Crystal & Case & Method & Remark & Total energy relative to the ferroelectric orthorhombic phase (Pca21) [meV per formula unit] \\
\hline
Ce-doped t-ZrO2 (P42/nmc, 3.12% Ce on cation sites) & stress-free, one quasi-random Zr31CeO64 cell & r²SCAN & the same calculation in r2SCAN+rVV10 missed its lab check & 25.3 \\
monoclinic (P21/c) ZrO2 where La and Y occupy 3.12% and 3.12% of the cation sites and compensating vacancies occupy 1.56% of the O sites & stress-free, one quasi-random Zr30LaYO63 cell & r²SCAN & not checked against measurements & -32.7 \\
P21/c monoclinic phase of ZrO2 with Ba dopants at 6.25% of cation sites and charge-neutralizing O vacancies at 3.12% of sites & stress-free, one quasi-random Zr30Ba2O62 cell & r2SCAN+rVV10 & not checked against measurements & -11.0 \\
t-HfO2:Ni (P42/nmc) with 3.12% Ni on the cation sublattice and 1.56% charge-compensating V_O on the O sublattice & stress-free, one quasi-random Hf31NiO63 cell & GGA-PBEsol & the same calculation in r2SCAN+rVV10 missed its lab check; the tetragonal cell is distorted, and is tetragonal only on average & 55.1 \\